Task: estimate the r2SCAN with half a core hole result for an O atom (of a hydroxyl; neighbours Zn at 2.01 Å (which has 4 O), Zn at 2.05 Å (4 O), Zn at 2.16 Å (4 O); H at 1.002 Å; 1.0 Å from the defect) at interstitial H (charge +1; as a hydroxyl; nearest metals Zn at 2.3 Å, Zn at 2.3 Å, Zn at 2.4 Å, Zn at 2.6 Å and Zn at 2.9 Å) in amorphous Ga-Zn oxide (Ga:Zn = 1:5) (1 eV broadening, energy scale calibrated to ZnO's measured peak) (remark: not checked against measurements; a learned potential made the glass).
Answer: O K-edge absorption intensity at the top of peak 1 of 3 (as a cross section) 0.90 Mb, σ_abs at O K-edge peak 2 of 3 1.49 Mb and O K-edge XANES peak cross-section (peak 3 of 3) 0.47 Mb

Q: What does LAK with a full core hole on r2SCAN geometries give for an O atom (neighbours In at 2.02 Å (which has 5 O), In at 2.04 Å (5 O), In at 2.14 Å (6 O)) in In-Ga-O in the amorphous phase (In:Ga at. ratio 2:1) (defect-free, quenched sample 6, 1 eV broadening, energy scale calibrated to ZnO's measured peak) (remark: not checked against measurements; a learned potential made the glass)?
A: The O K-edge absorption intensity at the top of peak 1 of 4 (as a cross section) is 0.84 Mb, the σ_abs at O K-edge peak 2 of 4 is 0.74 Mb, the O K-edge XANES peak cross-section (peak 3 of 4) is 0.79 Mb and the O K-edge XAS peak cross-section (peak 4 of 4) is 0.32 Mb.

Task: estimate the r2SCAN with half a core hole result for an O atom (neighbours Ga at 1.84 Å (which has 5 O), Ga at 1.89 Å (5 O), Zn at 1.94 Å (5 O)) in amorphous Ga-Zn oxide (Ga:Zn = 2:1) (defect-free, quenched sample 5, 1 eV broadening, energy scale calibrated to ZnO's measured peak) (remark: not checked against measurements; a learned potential made the glass).
Answer: O K-edge absorption intensity at the top of peak 1 of 3 (as a cross section) 1.46 Mb, σ_abs at O K-edge peak 2 of 3 0.89 Mb and O K-edge XANES peak cross-section (peak 3 of 3) 0.61 Mb